Q: What does HSE06 give for the (110) surface of Mg4Rh5Zn (P4/mmm) (6.5 Å film) (remark: doubtful)?
A: The mean density of states in a window of roughly ±0.2 eV centred on E$_F$ is 0.616 states/eV per atom.

Q: What does LDA give for the (010) surface of Ti6CoCu5 (Cmm2) (19.4 Å film)?
A: The mean density of states in a window of roughly ±0.2 eV centred on E$_F$ is 0.698 states/eV per atom.

Task: estimate the PBEsol result for the (110) surface of CrRh2 (I4/mmm) (9.4 Å film).
Answer: mean density of states in a window of roughly ±0.2 eV centred on E$_F$ 1.156 states/eV per atom

Q: What does PBEsol give for the (110) surface plane of Sc$_8$AgGa$_2$ (C2/m) (slab thickness = 13.3 Å)?
A: The mean density of states in a window of roughly ±0.2 eV centred on E$_F$ is 1.298 states/eV per atom.

Q: What does HSE06 give for the (11-20) surface of Mo2Ru3Ni (P-6m2) (6.8 Å film)?
A: The mean density of states in a window of roughly ±0.2 eV centred on E$_F$ is 0.489 states/eV per atom, the spin polarization P close to the Fermi level is -7.22 % and the largest atomic spin magnetic moment is 1.123 Bohr magnetons.

Q: What does r2SCAN give for the (10$\bar{1}$1) surface plane of alpha-Ti (P6$_3$/mmc) (slab thickness = 6.6 Å)?
A: The mean density of states in a window of roughly ±0.2 eV centred on E$_F$ is 1.993 states/eV per atom.

Q: What does PBEsol give for ScMn$_2$Al$_5$ (I4/mmm)?
A: The mean density of states in a window of roughly ±0.2 eV centred on E$_F$ is 0.422 states/eV per atom, the spin polarization P close to the Fermi level is -18.47 %, the modulus of rigidity (Hill average) is 87.35 GPa, the E$_{Hill}$ is 208.7 GPa, the elastic stiffness constant C$_{11}$ is 214.8 GPa and the elastic stiffness constant C$_{12}$ is 78.63 GPa.

Task: estimate the WC result for the (001) surface of RhIn4 (P4/mmm) (12.0 Å film) (remark: doubtful).
Answer: mean density of states in a window of roughly ±0.2 eV centred on E$_F$ 0.482 states/eV per atom

Q: What does r²SCAN+rVV10 give for the (10-10) surface of MoNiAs (P-62m) (5.2 Å film)?
A: The mean density of states in a window of roughly ±0.2 eV centred on E$_F$ is 0.940 states/eV per atom.

Task: estimate the PBEsol result for a (100) film of Pd4Au4Bi (about 9 Å thick (on the ordered crystal's own axes), with Li for the outermost Au).
Answer: mean density of states in a window of roughly ±0.2 eV centred on E$_F$ 0.487 states/eV per atom

Q: What does PBEsol give for the (110) surface plane of Y$_5$Pd$_4$In (P4/mmm) (slab thickness = 7.4 Å) (remark: doubtful)?
A: The mean density of states in a window of roughly ±0.2 eV centred on E$_F$ is 0.659 states/eV per atom.

Q: What does HSE06+D3(BJ) give for TaPt$_2$S$_3$Se$_3$ (Cm)?
A: The mean density of states in a window of roughly ±0.2 eV centred on E$_F$ is 0.374 states/eV per atom.

Q: What does BLYP give for the (001) surface plane of AuCu$_3$Al$_2$ (I4$_1$/amd) (slab thickness = 23.0 Å) (remark: doubtful)?
A: The mean density of states in a window of roughly ±0.2 eV centred on E$_F$ is 0.247 states/eV per atom.

Task: estimate the HSE06 result for MgAu3Zn4 (C2/m).
Answer: mean density of states in a window of roughly ±0.2 eV centred on E$_F$ 0.188 states/eV per atom

Q: What does r2SCAN give for the (111) surface plane of Pd (slab thickness = 8.9 Å)?
A: The mean density of states in a window of roughly ±0.2 eV centred on E$_F$ is 2.285 states/eV per atom.

Task: estimate the WC result for the (10-10) surface of Sc3Pd2Al3Si (P-62m) (12.2 Å film).
Answer: mean density of states in a window of roughly ±0.2 eV centred on E$_F$ 0.535 states/eV per atom

Task: estimate the WC result for a thin (100)-oriented layer of Co$_3$Ga (approx. thickness 7 Å, Sn instead of the outermost Ga).
Answer: mean density of states in a window of roughly ±0.2 eV centred on E$_F$ 1.436 states/eV per atom, spin polarization P close to the Fermi level -67.25 % and largest atomic spin magnetic moment 1.709 Bohr magnetons

Q: What does HISS+SOC give for the (100) surface plane of NiBi$_4$ (P4/nbm) (slab thickness = 9.7 Å)?
A: The mean density of states in a window of roughly ±0.2 eV centred on E$_F$ is 0.417 states/eV per atom.

Q: What does MS0 give for a thin (100)-oriented layer of Y$_2$AuSi$_2$ (about 10 Å thick, orientation given in the ordered crystal's axes, with lanthanum in place of the outermost yttrium)?
A: The mean density of states in a window of roughly ±0.2 eV centred on E$_F$ is 0.497 states/eV per atom.

Task: estimate the r2SCAN result for the (100) surface plane of Pt$_7$SnSb$_2$ (I4/mmm) (slab thickness = 7.9 Å).
Answer: mean density of states in a window of roughly ±0.2 eV centred on E$_F$ 0.476 states/eV per atom

Task: estimate the r2SCAN result for the (11-20) surface of Au2InSn (R3m) (5.9 Å film) (remark: doubtful).
Answer: mean density of states in a window of roughly ±0.2 eV centred on E$_F$ 0.376 states/eV per atom

Task: estimate the PBEsol result for the (100) surface plane of Co$_2$NiAgAl$_4$ (Cmmm) (slab thickness = 15.1 Å).
Answer: mean density of states in a window of roughly ±0.2 eV centred on E$_F$ 0.509 states/eV per atom

Q: What does r2SCAN give for the (0001) surface plane of Au$_7$In$_6$Sb$_2$ (P$\bar{3}$m1) (slab thickness = 18.7 Å) (remark: doubtful)?
A: The mean density of states in a window of roughly ±0.2 eV centred on E$_F$ is 0.390 states/eV per atom.

Task: estimate the r2SCAN result for the (110) surface plane of Zr$_3$NbPd$_2$ (P4/mmm) (slab thickness = 9.5 Å).
Answer: mean density of states in a window of roughly ±0.2 eV centred on E$_F$ 1.209 states/eV per atom

Task: estimate the r2SCAN result for In$_6$GaSn$_2$ (C2/m) (remark: doubtful).
Answer: mean density of states in a window of roughly ±0.2 eV centred on E$_F$ 0.401 states/eV per atom

Task: estimate the r²SCAN+SOC result for the (100) surface of ZrTaSi (P4/nmm) (3.8 Å film).
Answer: mean density of states in a window of roughly ±0.2 eV centred on E$_F$ 1.009 states/eV per atom

Q: What does r2SCAN give for the (100) surface plane of Nb$_7$Ru (I4/mmm) (slab thickness = 4.6 Å)?
A: The mean density of states in a window of roughly ±0.2 eV centred on E$_F$ is 1.286 states/eV per atom.

Task: estimate the MVS result for the (0001) surface plane of Pd$_2$TeSe$_6$ (P$\bar{3}$1m) (slab thickness = 14.5 Å).
Answer: mean density of states in a window of roughly ±0.2 eV centred on E$_F$ 0.431 states/eV per atom

Q: What does HSE06 give for the (100) surface of Ba2Y2Bi2S (I4/mmm) (5.2 Å film)?
A: The mean density of states in a window of roughly ±0.2 eV centred on E$_F$ is 0.964 states/eV per atom.

Q: What does MS-B86bl give for the (100) surface plane of Zr$_3$CoBi (P2$_1$/m) (slab thickness = 13.5 Å)?
A: The mean density of states in a window of roughly ±0.2 eV centred on E$_F$ is 0.943 states/eV per atom.

Task: estimate the PBEsol result for the (100) surface of PdAu2Zn6 (C2/m) (4.2 Å film).
Answer: mean density of states in a window of roughly ±0.2 eV centred on E$_F$ 0.412 states/eV per atom

Q: What does HSE06 give for Zr$_2$Ti$_2$CrN$_5$ (I4/mmm)?
A: The mean density of states in a window of roughly ±0.2 eV centred on E$_F$ is 0.312 states/eV per atom, the spin polarization P close to the Fermi level is 5.58 % and the largest atomic spin magnetic moment is 2.889 Bohr magnetons.